Calculated properties

The (110) surface of Na3VOS3 in Cmc21 (ending in NaS over Na, from the bulk band edges) was studied in HSE, where its electron affinity equals 3.14 eV.

A neutral P-site vacancy (V_P) in orthorhombic La5Si2P2 in Cmce (P-rich limit) was studied in r2SCAN+rVV10, where its formation energy equals 4.25 eV.

Within r2SCAN with HSE06 band edges, Zr substituting for La (Zr_La) in monoclinic La(CN2)Cl in P21/m is found to have an emission width at 300 K (hole capture at charge 0) of 0.62 eV.

A Cr-site vacancy (V_Cr) in tetragonal AgBiCr2O8 in I-4 (2d site at (0, 0.5, 0.75)) was studied in r2SCAN with HSE06 band edges (remark: By its imaginary polar vibration the perfect crystal would distort at 0 K, and these numbers are for the undistorted form), where its emission width at 300 K (electron capture at charge -5) equals 0.33 eV.